Calculated properties

crystal; case; method; remark; result
silanol-terminated SiO2(101) in the α-cristobalite structure, αOH = 4.9 OH/nm² (single silanols only); "reaction O-WF5* + H2 → O-WHF4* + HF (co-reactant's ligand exchange; following O-H* + WF6 → O-WF5* + HF; the grafted W is bonded to one O of the surface), 1.63 nm² cell"; ωB97M-V//r²SCAN+rVV10; not checked against measurements; "adsorption energy before reaction (negative if bound) -0.09 eV; reaction energy from separated reactants to separated products 1.29 eV; energy of the adsorbed products relative to the separated reactants, before desorption 0.78 eV; energy needed to release the adsorbed product into the gas phase 0.51 eV"
β-Si3N4(0001) with 6.0 NH2 and 6.0 NH per nm²; reaction N-H* + SiH3Me → N-SiH2Me* + H2 (first ligand exchange), 1.50 nm² cell; RPBE//r²SCAN+rVV10; not checked against measurements; "reactant adsorption energy (negative if bound) 0.13 eV; reaction energy from separated reactants to separated products -0.19 eV; reaction energy ΔEr before product desorption, referenced to the separated reactants -0.17 eV; energy change on desorption of the product molecule (adsorbed → gas) -0.02 eV"